{"compound": "tetragonal Al₂GaYN₄", "space_group": "P-42m", "system": "uniaxial [001] strain of -0.5%", "method": "PBEsol", "hole mass (harmonic mean over directions) [m_e]": 1.652, "energy relative to the unstrained cell [meV/atom]": 0.109, "uniaxial stress, positive in tension [GPa]": -0.539}
{"compound": "monoclinic bismuth antimonate", "space_group": "P2₁/c", "system": "-4.5% biaxial strain parallel to (001)", "method": "PBEsol", "remark": "doubtful", "hole mass (harmonic mean over directions) [m_e]": 1.131, "energy relative to the unstrained cell [meV/atom]": 15.59}